Al₈C₂S₇O in No. 8, (010) plane strained biaxially by -1.5%
functional: HSE06
calculated smallest direct gap: 3.195 eV
energy relative to the unstrained cell: 3.123 meV/atom
mean in-plane stress, positive in tension: -1.747 GPa

SO2 in P1
functional: r2SCANh
calculated smallest direct gap: 4.174 eV

PbCd3S4 in Pm, +2.25% biaxial strain in the (001) plane, other dimensions held
functional: LDA
calculated smallest direct gap: 1.335 eV

cubic Ag₃PO₄, +1.6% uniaxial deformation along [001]
functional: SCAN
calculated smallest direct gap: 0.577 eV